compound & case & method & remark & base-10 logarithm of the transition-state-theory rate (per second) for the lowest-barrier vacancy hop, q = +2, 100 °C & base-10 logarithm of the transition-state-theory rate (per second) for the lowest-barrier vacancy hop, q = +2, 250 °C & base-10 logarithm of the transition-state-theory rate (per second) for the lowest-barrier vacancy hop, q = +2, 400 °C \\
\hline
oxygen vacancy in amorphous InGaZnO₄ & mean value over the sites & HSE06 (relaxed in HSE06) + transition-state theory with r2SCAN prefactors & a learned potential made the glass; not checked against measurements & 4.4 & 6.9 & 8.3 \\